{"compound": "(1 0 0)-oriented Ir8Fe3 surface", "space_group": "C2/m, #12", "system": "film 12.2 angstroms in thickness", "method": "HISS", "calculated band gap [eV]": 0.00}
{"compound": "GaIn2As2Sb", "space_group": "P-3m1, #164", "method": "DFT (LDA)", "remark": "doubtful: it includes the strain energy of another functional's geometry", "E_form [eV atom⁻¹]": -0.03}
{"compound": "Sc4RhAu2Ag", "space_group": "R-3m", "system": "(10-10) surface, 5.4 Å film", "method": "HISS", "calculated band gap [eV]": 0.00}
{"compound": "PtRuTa2", "space_group": "I4/mmm, #139", "method": "DFT-PBEsol", "elastic stiffness constant C13 [GPa]": 206.3, "elastic stiffness constant C33 [GPa]": 447.3, "elastic stiffness constant C44 [GPa]": 131.4, "Hill-averaged Poisson ratio": 0.344}
{"compound": "SnAgAu6", "space_group": "P-6m2, #187", "system": "neutral Ag-on-Au antisite (Ag(Au)) (site 2 of 2), calculated in a cell of 24 atoms", "method": "DFT-PBEsol", "remark": "doubtful", "DOS near E_F (about ±0.4 eV) [states/eV per atom]": 0.285}
{"compound": "Al9CuAg2", "space_group": "P-3, #147", "system": "neutral Cu-on-Ag antisite (Cu(Ag)), 36-atom supercell, elemental reference states", "method": "DFT-HSE06", "remark": "doubtful: it includes the strain energy of another functional's geometry", "E_f [eV]": -0.42}
{"compound": "(1 0 1)-oriented Al3ZnCo2 surface", "space_group": "P4/mmm, #123", "system": "film 10.9 angstroms in thickness", "method": "DFT-r2SCAN", "surface formation energy [J m⁻²]": 2.03}
{"compound": "Ni2ZrCaSb2", "space_group": "R3m, #160", "method": "DFT-r2SCAN", "calculated band gap [eV]": 0.24}